DFT (r2SCAN) predicts that NaVWO6 (Cm, No. 8) has an enthalpy of formation of -2.4 eV atom⁻¹. DFT (r2SCAN) predicts that La8O8Te3Se (P4/mmm, No. 123) has an enthalpy of formation of -3.3 eV atom⁻¹. DFT (r2SCAN) gives Hg3Nb3O9Se (I-42d, No. 122) an enthalpy of formation of -2.0 eV atom⁻¹. DFT (r2SCAN) gives Li2CuNbS4 (P-42m, No. 111) an enthalpy of formation of -1.1 eV atom⁻¹. r²SCAN+rVV10 predicts that vanadium(V) oxide (V2O5) (P4/nmm, No. 129) has an enthalpy of formation of -2.5 eV atom⁻¹. In experiments on V2O5 (Pmmn), the formation enthalpy is -370.6 kcal/mol (298.15 K). DFT (PBEsol) predicts that SrBiI (P4/nmm, No. 129) has an enthalpy of formation of -1.2 eV atom⁻¹. DFT (r2SCAN) predicts that bismuth tantalate (BiTaO4) (I41/a, No. 88) has an enthalpy of formation of -2.4 eV atom⁻¹. DFT (r2SCAN) gives ScTaO3F2 (Cc, No. 9) an enthalpy of formation of -3.6 eV atom⁻¹. DFT (r2SCAN) gives DyMoB4 (Pbam, No. 55) an enthalpy of formation of -0.7 eV atom⁻¹. r²SCAN+rVV10 predicts that Na2BeSe2 (Ibam, No. 72) has an enthalpy of formation of -1.1 eV atom⁻¹. DFT (r2SCAN) gives ThRhAu (P4/nmm, No. 129) an enthalpy of formation of -0.9 eV atom⁻¹. DFT (r2SCAN) predicts that ScCuAsBr (P-3m1, No. 164) has an enthalpy of formation of -1.2 eV atom⁻¹.